Simulation summary

LAK on r2SCAN geometries run on Ga-Zn-O in the amorphous phase (Ga:Zn at. ratio 1:2), O atom (bonded to 3 Ga; 2.32 Å from the defect) at an O vacancy holding two H (charge 0; as two H on metals; the missing O was bonded to 2 Ga and 1 Zn; nearest metals Zn at 1.7 Å, Ga at 2.3 Å, Ga at 2.3 Å, Zn at 3.4 Å and Ga at 3.4 Å) (remark: such values missed their lab check; a learned potential made the glass) finished: quadrupole coupling C_Q of ¹⁷O = 4.95 MHz
HSE06 on r2SCAN geometries run on a-In–Ga–Zn–O with cation ratio In:Ga:Zn = 1:4:1, O atom (bonded to 2 Ga and 1 Zn at 1.84 to 2.00 Å), quenched structure 8, no defects (remark: such values missed their lab check; a learned potential made the glass) finished: quadrupole coupling C_Q of ¹⁷O = 5.43 MHz